How well do first-principles methods describe UO2(NO3)2·6H2O (Cmc21)?

Density. Calculations give 3.02 g/cm³ with r2SCAN+rVV10. Experiment gives 2.81 g/cm³ (orthorhombic).

Formation energy. Calculations give -1.204 eV/atom with r2SCAN+rVV10. In the lab it is -3167.5 kJ/mol for UO2(NO3)2(H2O)6, or -1.132 eV/atom (formation enthalpy, single crystal, 298.15 K, solution calorimetry).